We ran HSE on La2BiAs in P63/mmc and found that its calculated band gap is 0.00 eV.
We ran r²SCAN on the magnesium niobium nickel antimonide Mg2NbNi3Sb3 in Cc and found that its elastic constant (C11) is 205 GPa, its elastic constant (C12) is 62.5 GPa, its elastic constant (C13) is 64.0 GPa, its elastic constant (C22) is 205 GPa, its elastic constant (C23) is 65.5 GPa and its elastic constant (C33) is 204 GPa.
When C10H4S4 in C2221 is calculated with r2SCAN+rVV10 shifted to the HSE06 gap, the onset of direct absorption at 1 per μm is 3.99 eV, the calculated onset above band gap is 0.00 eV, the onset of direct absorption at 10 per μm is 4.17 eV, the direct absorption at 589 nm is 0.00 per μm and the efficiency of an ideal solar cell 0.5 μm thick by direct absorption is 0.0 %.
When Ca4GeP4 in P42/nmc is calculated with r2SCAN shifted to the HSE06 gap, the refractive index at long wavelengths is 2.88, the electronic permittivity is 8.29, the refractive index at 589 nm is 3.40, the birefringence at long wavelengths is 0.029, the birefringence at 589 nm is 0.030 and the onset of direct absorption at 1 per μm is 1.63 eV.